Calculated properties

Task: estimate the r2SCAN+rVV10 result for ordered In0.75Ga0.25Te0.5Se0.5 in #8 (remark: doubtful: it includes the strain energy of another functional's geometry).
Answer: energy of formation -0.5 eV per atom

Q: What does DFT (PBEsol) give for Zr3Se2S in R32?
A: The energy of formation is -1.6 eV per atom.

Q: What does vdW-DF-cx give for As7Ge4N in #146 (remark: doubtful: it includes the strain energy of another functional's geometry)?
A: The energy of formation is 0.2 eV per atom.

Q: What does HSE06 hybrid DFT give for ordered Mg2LaAl0.5In0.5O in #139?
A: The energy of formation is -1.1 eV per atom.